Calculated properties

anatase titanium dioxide [I4_1/amd, no. 141], Cr_Ti defect, charge -1, spin 3/2, about D2d symmetry, nucleus: Cr with 6 O at 1.97 to 1.98 Å, part of the defect and with the most spin by PBEsol on HSE06 geometries → local spin population from Voronoi analysis 2.611 electrons
(101)-oriented α-cristobalite SiO2 with a single-silanol surface concentration of 4.9 × 10¹⁴ cm⁻², N atom (in F4H3N2W; bonded to H, N and W; donating an H bond to O) of the adsorbed product of the step O-WF5* + N2H4 → O-WF4(NHNH2)* + HF (earlier: WF6 binds at O-H and loses F as HF), at a coverage of 0.61/nm² by HSE06 ΔSCF on r2SCAN+rVV10 geometries (remark: its lab check passed, but had no case like this; the product may have lower forms) → N 1s core-level binding energy (CLBE, from the surface's pre-adsorption vacuum level, aligned to one measured peak) 405.76 eV